- intermediate in aqueous HF cleavage of the Ti-N bond of Ti(OH)3-NH2, a cluster model of an oxidised Ti nitride surface, 3 further explicit waters, etchant at 1 mol/L, a path on which the metal first binds the new group; at this point: with the bond whole and a new group other than water on the metal: B3LYP-D4/C-PCM angle of the new bond relative to the bond to the leaving group 157 degrees